Computed values

* B3 AlP, (001) in-plane biaxial strain of +1.5%: DFT-r2SCAN elastic strain energy 3.710 meV per atom, half-trace of the in-plane stress tensor (compression negative) 1.983 GPa